Calculated properties

## BaMg3Ni [Pm-3m]
r2SCAN results
imaginary part of the interband dielectric function at 0.5 eV: 19
imaginary part of the interband dielectric function at 0.75 eV: 15
imaginary part of the interband dielectric function at 1 eV: 7.8
imaginary part of the interband dielectric function at 1.25 eV: 10
imaginary part of the interband dielectric function at 1.5 eV: 11
imaginary part of the interband dielectric function at 2 eV: 18

## Cd(NH3)2Br2 [C2/m]
r2SCAN+rVV10 shifted to the HSE06 gap results
n(0): 1.77
ε_inf: 3.12
index of refraction at 589 nm: 1.80
long-wavelength birefringence: 0.077
optical birefringence at 589 nm: 0.083
Abbe number: 35

## HgScPuO6 [P-31c]
r2SCAN results
E(VB) − E(VB−1) in the spin channel of the valence-band maximum: 0.07 eV

## RbIn2TaCl8 [P2/m]
r2SCAN+rVV10 results
ΔHf: -1.5 eV/atom